DFT results

Crystal & Space group & Case & Method & Minimum B-Al distance [Å] & Minimum B-Sc distance [Å] & d(B–V_Al) with the vacancy at the nearest ideal Al site [Å] & Boron hopping distance [Å] \\
\hline
ScAl & Pm-3m & B hopping between interstitial positions, at the highest saddle for diffusion in three dimensions, B next to 3 Al and 2 Sc, host Al displaced off the lattice sites & r²SCAN & 2.05 & 2.36 & 1.26 & 1.19 \\